- Pt6Si5 (21-3) (space group P21/m): r2SCAN work function 5.10 eV
- CuGeAsTe (space group R3m): r2SCAN bulk modulus 63 GPa
- LiAg3Cu4Al8Te16 (112) (space group I-4): r2SCAN surface energy 0.37 J/m2
- W3B2 (space group P4/mbm): r2SCAN volume 11.5 Å³/atom
- Lu2CTe (space group P63/mmc): r2SCAN+rVV10 volume 20.3 Å³/atom
- antiperovskite Ti3InC (space group Pm-3m): r2SCAN shear modulus 99 GPa, Young's modulus 245 GPa
- Fe5AlSi4 (space group P21): r2SCAN bulk modulus 192 GPa
- Ca4OF6 (space group P42/nmc): TASK computed excess of the least direct gap over the band gap in TASK 0.00 eV
- BaInAs (space group P4/nmm): r2SCAN net magnetic moment 0.00 μB/atom
- indium orthotantalate (InTaO4) (space group C2/c): r2SCAN electronic permittivity 4.68, lowest optical vibration at Γ 88 cm⁻¹, highest vibration at Γ, with the longitudinal shift 802 cm⁻¹
- CoAs2O6 (space group P-31m): r2SCAN net magnetic moment 0.00 μB/atom
- β-brass (CuZn), (110) slab: RPBE (remark: on (110), next to Cu and Zn) barrier to splitting gaseous N2 in RPBE 4.14 eV, energy of N2's fragments side by side in RPBE 2.89 eV, transition-state energy for splitting N2 in RPBE 4.141 eV
- MgZr6N (space group P-1), (-112) surface: r2SCAN surface energy 1.52 J/m2
- MgBeGe2As4 (space group I-4): the study of doping limits (r2SCAN, against HSE06's band edges) n-type doping limit below the conduction-band bottom 0.062 eV, p-type doping limit above the valence-band top 0.36 eV
- Ta2Ge (space group Pnma), interstitial Ni: r2SCAN binding energy of one added Ni atom -1.93 eV, volume that one added Ni atom takes up 13.7 Å³, change of the cell's net moment with one Ni atom added 0.00 μB
- TbCuW2O8 (space group P-1): HSE06 (remark: 4f levels left out) computed band gap 2.73 eV